Calculated properties

| crystal | symmetry | case | method | theoretical band gap [eV] |
|---|---|---|---|---|
| Zr₂TiSnTe₈ | P2/m | two-dimensional structure, 1-layer-thick film | HISS | 0.0 |